Simulation summary

According to ωB97M-V/SMD//B3LYP-D4 with no outer waters, [WO(O2)(OH)2(H2O)2] in aqueous solution (distorted pentagonal bipyramidal, singlet, ligand bound by 2 O; ligand, in any protonation state: peroxide) has a W-O(ligand) bond order (Wiberg) of 0.74, a Wiberg bond index for W–O(oxido) of 1.78, a Wiberg bond index (WBI) between W and the hydroxo ligand of 0.70, a lowest W–H2O bond order (Wiberg) of 0.20 and a max Wiberg BO for W–aqua bonds of 0.33.
According to r²SCAN ΔSCF on r²SCAN+rVV10 geometries, an O atom (bonded to 3 W of the surface) of reacted MoOCl4 (split into Cl2Mo (on W), O (on W) and 2 × Cl (on W)) on clean W(110) surface (adsorbed at a surface density of 0.88 × 10¹⁴ per cm²) (remark: its lab check passed, but had no case like this; other products may be lower) has an O 1s core-level binding energy relative to EF (calibrated against one experimental peak) of 530.55 eV.
At the ωB97M-V without VV10//ωB97X-D3(BJ) level, gaseous NO3 (name: the neutral radical of the nitrato ligand) shows a μ of 0.12 D.
According to r²SCAN-D4//ωB97X-D3(BJ), gaseous BMe(OiPr) (name: isopropoxo(methyl)boron) (remark: not checked against measurements) has a vertical IP of 7.28 eV, an adiabatic ionisation potential (AIP) of 5.56 eV, an adiabatic electron affinity (AEA) of -0.02 eV and a VDE (anion) of 0.25 eV.
At the transition-state theory on rev-vdW-DF2//r²SCAN+rVV10 (no better than guessing on published processes) level, the initial uptake of MoCl5 after the inhibitor bis(dimethylamino)dimethylsilane (100 Pa; a full layer wherever it stays) on bare Cu(111) vs. a-SiO2 (4.1 OH/nm²) (10 Pa precursor partial pressure) (remark: this method missed its lab check on sticking probabilities; first steps on ideal surfaces, not a film's selectivity; one patch of a glass that a learned potential made; the slab has a lower form; this approach missed its lab check on selectivity) shows an orders of magnitude by which uptake on Cu(111) is faster than on SiO2 at 250 °C of 9.2.
At the r²SCAN with HSE06 band edges level, K on Ga's site in β-Ga2O3 in C2/m (on the 4i site with 6 O neighbours at a mean 2.00 Å, with the pure elements as reservoirs) (remark: a lower state may be missing; not converged with the cell's size; not checked against measurements) shows a defect formation enthalpy with the Fermi energy at midgap of 6.22 eV and a most stable charge state with the Fermi level at midgap of -2 e.
At the transition-state theory on optB88-vdW//r²SCAN+rVV10 level, WF6 adsorbed on methylated amorphous SiO2 as a model for SiOCH, with 2.8 Si–CH3 nm⁻² and 1.4 OH nm⁻² (1.45 nm² surface unit cell) (remark: not checked against measurements; one patch of a glass that a learned potential made; the slab may have a lower form) shows an Arrhenius activation energy of molecular desorption at 250 °C of 0.50 eV, a lg(k_des/s⁻¹), molecular desorption, T = 150 °C of 9.6, a lg(k_des/s⁻¹), molecular desorption, T = 250 °C of 10.8, a lg(k_des/s⁻¹), molecular desorption, T = 350 °C of 11.5 and a lg(k_des/s⁻¹), molecular desorption, T = 450 °C of 12.0.
According to RPBE-D3//r²SCAN+rVV10, atomic N adsorbed on Ge(100)-(2×1), with one H on each dimer atom (coverage 0.78 per nm²) (remark: not checked against measurements; at best metastable, as a reacted form is lower in r2SCAN+rVV10; a bond of the surface opens) has an E_ads (negative for stable adsorption) of -3.43 eV and an adsorption energy E_ads, with ½ E(N2) as the adsorbate reference of 1.63 eV.
At the r²SCAN+rVV10 level, polar orthorhombic (Pca21) HfO2 with La on 3.12% of the cation sites and Ta on 3.12% of the cation sites (stress-free, one quasi-random Hf30LaTaO64 cell) shows a density of 10.398 g/cm3 and an effective polar optical phonon frequency of 304 cm-1.
According to r²SCAN+rVV10, a vacuum-separated HfO2 (101) slab containing 12 cation planes and constructed from the non-centrosymmetric orthorhombic structure (space group Pca2_1) (P along c, 1 F⁻ adsorbed on the P+ surface and 1 F substituting for O on the P− surface per 36 Å²) (remark: not checked against measurements) has a ⟨d_bond⟩ in cation layer 1 from the P+ face of 2.061 Å, a ⟨d_bond⟩ in cation layer 2 from the P+ face of 2.153 Å, a ⟨d_bond⟩ in cation layer 3 from the P+ face of 2.141 Å, a ⟨d_bond⟩ in cation layer 4 from the P+ face of 2.133 Å, a ⟨d_bond⟩ in cation layer 5 from the P+ face of 2.132 Å and a ⟨d_bond⟩ in cation layer 6 from the P+ face of 2.131 Å.
At the LAK on r²SCAN geometries level, an O atom (bonded to 2 Ga and 1 Zn; 3.24 Å from the defect) at interstitial H (charge +1; as a hydroxyl; nearest metals Zn at 2.6 Å, In at 2.6 Å, In at 2.7 Å, Ga at 3.3 Å and Ga at 3.6 Å) in underdense amorphous InGaZnO4 of density 4.75 g/cm³ (remark: such values missed their lab check; a learned potential made the glass; includes a lasting rearrangement of the glass) shows an electric quadrupole coupling constant C_Q of the O-17 nucleus of 5.37 MHz.
At the DFT (r2SCAN) level, Si in Fd-3m (in tension along [100], other stresses relaxed) shows a [010] lateral strain at a longitudinal tensile strain of 15% of -2.8 %, a [010] lateral strain at a longitudinal tensile strain of 17.5% of -3.0 %, a [010] lateral strain at a longitudinal tensile strain of 20% of -3.2 %, a [010] lateral strain at a longitudinal tensile strain of 22.5% of -3.5 %, a [010] lateral strain at a longitudinal tensile strain of 25% of -3.8 % and a [010] lateral strain at a longitudinal tensile strain of 27.5% of -4.5 %.